According to r2SCAN+D3(BJ), tetragonal YPaO$_{4}$ in I4$_{1}$/amd has a lowest zone-center optical phonon frequency (negative if imaginary) of 139.9 cm^-1, a one-third of the trace of the high-frequency dielectric tensor of 5.010, a static refractive index n(0) averaged over directions of 2.238 and a n$_{e}$ − n$_{o}$ of 0.049.